Q: What does rev-vdW-DF2 give for CH3CH2O adsorbed on Ru(0001) already carrying 4.9 C2H5 adsorbates per square nanometre (1.02 nm² of surface per periodic cell) (remark: the layer has a lower arrangement that the search missed; the search may have missed a lower arrangement of the layer)?
A: The shortest bond from adsorbate O to surface Ru is 2.13 Å, the C-H bond length within the adsorbate is 1.10 Å, the C-C bond length within the adsorbate is 1.51 Å and the C-O bond length within the adsorbate is 1.44 Å.